[PBEsol] AgCu8 (I4/mmm), In substituting for Ag, 1 in 5: density of states N(E) averaged over approximately EF ± 0.4 eV = 0.298 states/eV per atom
[PBEsol] Ge3Si2C (I-4m2), neutral point defect Vac_Ge (next to 4 Si), 54-atom supercell: density of states N(E) averaged over approximately EF ± 0.4 eV = 0.142 states/eV per atom
[PBEsol] MgSc2InN (magnesium scandium indium nitride) (P4/mmm), neutral point defect Vac_Sc, 30-atom supercell: density of states N(E) averaged over approximately EF ± 0.4 eV = 0.374 states/eV per atom
[PBEsol] Zr-Pd-Zn compound ZrPd5Zn4 (P4/mmm), point defect Hg_Zn (site 2 of 2), 1 of 16 replaced: density of states N(E) averaged over approximately EF ± 0.4 eV = 0.436 states/eV per atom
[r2SCAN+rVV10] Fe-Ir-Ni compound Fe2Ir9Ni (P4/mmm): density of states N(E) averaged over approximately EF ± 0.4 eV = 1.117 states/eV per atom
[r2SCAN] Sr-Sc-In compound SrSc2In3 (P4/mmm), neutral point defect Sc_Sr, 24-atom supercell: density of states N(E) averaged over approximately EF ± 0.4 eV = 0.690 states/eV per atom
[PBEsol] SrCaGaSi (strontium calcium gallium silicide) (Amm2), point defect Ta_Ca, 1 of 7 replaced (remark: doubtful: it relaxed to a cell whose proportions differ from the given one's by over 8%): density of states N(E) averaged over approximately EF ± 0.4 eV = 0.518 states/eV per atom
[r2SCAN] Ti-Zn-Ga compound Ti5ZnGa2 (C2/m), point defect Hg_Zn, 1 of 4 replaced: density of states N(E) averaged over approximately EF ± 0.4 eV = 0.916 states/eV per atom
[r2SCAN] Ba2Au5Ge3 (P-4m2), neutral Au vacancy (site 3 of 4), 30-atom cell: density of states N(E) averaged over approximately EF ± 0.4 eV = 0.358 states/eV per atom
[HSE06] Mn-Fe-Co-Ni compound MnFe3Co4Ni8 (Pmm2), point defect Cu_Ni (site 1 of 8), with 12.5% copper: density of states N(E) averaged over approximately EF ± 0.4 eV = 0.278 states/eV per atom, spin polarization near EF = -32.89 %, cell spin magnetic moment = 26.6 μB, highest spin moment of any atom = 4.018 μB
[PBEsol] Sc2MnGaC (scandium manganese gallium carbide) (C2/m): density of states N(E) averaged over approximately EF ± 0.4 eV = 0.454 states/eV per atom
[HSE06] ordered Hf0.5Zr0.5Zn2 (F-43m), neutral point defect Vac_Zr, 24-atom supercell: density of states N(E) averaged over approximately EF ± 0.4 eV = 0.600 states/eV per atom
[PBEsol] Ca-Ni-In compound CaNi2In2 (I4/mmm), neutral point defect Ca_In, 25-atom supercell: density of states N(E) averaged over approximately EF ± 0.4 eV = 0.611 states/eV per atom
[r2SCAN] Fe2P-type Pt2Ge: density of states N(E) averaged over approximately EF ± 0.4 eV = 0.239 states/eV per atom
[PBEsol] ordered Mg0.5Zn1.5LaAl2 (C222), point defect Sn_Al (site 1 of 3), 1 of 12 replaced: density of states N(E) averaged over approximately EF ± 0.4 eV = 0.334 states/eV per atom
[PBEsol] Nb3VN4 (P3m1), neutral N vacancy (site 3 of 4), 32-atom cell: density of states N(E) averaged over approximately EF ± 0.4 eV = 0.620 states/eV per atom
[optB86b-vdW] Mg-Ti-Pd compound Mg2TiPd9 (P4/mmm): density of states N(E) averaged over approximately EF ± 0.4 eV = 0.842 states/eV per atom
[rev-vdW-DF2] Ta2Mo4B3C (Amm2): density of states N(E) averaged over approximately EF ± 0.4 eV = 0.527 states/eV per atom
[r2SCAN+SOC] Hf5Nb3CN7 (Pm), neutral point defect Vac_Nb (site 3 of 3), 32-atom supercell: density of states N(E) averaged over approximately EF ± 0.4 eV = 0.276 states/eV per atom
[WC] Sc2VFeO6 (scandium vanadium iron oxide) (P21/c): density of states N(E) averaged over approximately EF ± 0.4 eV = 0.705 states/eV per atom, spin polarization near EF = 1.48 %, highest spin moment of any atom = 3.477 μB
[HISS] NbSi4C5 (I-4m2), point defect Ge_C (site 2 of 3), 1 of 25 replaced: density of states N(E) averaged over approximately EF ± 0.4 eV = 0.223 states/eV per atom
[LDA] NbPtS3Se (Pm): density of states N(E) averaged over approximately EF ± 0.4 eV = 0.420 states/eV per atom
[PBEsol] Fe2PtNiN (iron platinum nickel nitride) (P4/mmm), point defect Cd_Ni, 1 of 6 replaced: density of states N(E) averaged over approximately EF ± 0.4 eV = 0.829 states/eV per atom, spin polarization near EF = -54.75 %, cell spin magnetic moment = 34.77 μB, highest spin moment of any atom = 2.446 μB
[r2SCAN] Ca6As3O2 (I4/mmm): density of states N(E) averaged over approximately EF ± 0.4 eV = 0.519 states/eV per atom
[PBEsol] fluorite-type nickel disilicide, point defect Sc_Ni, 1 of 8 replaced: density of states N(E) averaged over approximately EF ± 0.4 eV = 0.334 states/eV per atom
[HSE06] A15 V3Pd (Pm-3n), As substituting for Pd, 25% As: density of states N(E) averaged over approximately EF ± 0.4 eV = 0.597 states/eV per atom
[r2SCAN] L12 TiPd3 (Pm-3m), point defect Li_Ti, 1 of 8 replaced (remark: doubtful: the average over energy may be far from the value at the Fermi level itself, and can even change the other way): density of states N(E) averaged over approximately EF ± 0.4 eV = 0.388 states/eV per atom
[PBEsol] ordered SrPtGa0.5Al0.5 (C2/c), neutral point defect Vac_Ga, 24-atom supercell: density of states N(E) averaged over approximately EF ± 0.4 eV = 0.532 states/eV per atom
[PBEsol] Pd-Tl compound PdTl2 (I4/mcm), point defect Pt_Pd, 1 of 8 replaced: density of states N(E) averaged over approximately EF ± 0.4 eV = 0.420 states/eV per atom
[HSEsol] W2TiMoTe8 (P1), Bi substituting for Mo, 1 in 4: density of states N(E) averaged over approximately EF ± 0.4 eV = 0.311 states/eV per atom
[r2SCAN+SOC] fluorite-type purple plague, point defect Na_Al, 1 of 32 replaced (remark: doubtful): density of states N(E) averaged over approximately EF ± 0.4 eV = 0.313 states/eV per atom
[HSE06] Mg12B23C (C2), middle pair: density of states N(E) averaged over approximately EF ± 0.4 eV = 0.167 states/eV per atom